Computed values

compound  space group  system  functional  average distance between the defect P atom and 4 neighboring O atoms [angstrom]
HfSiO4  I41/amd  P on Si's site next to Ti on Hf's site, charge +1, C2v symmetry  RPBE at r2SCAN's lattice  1.550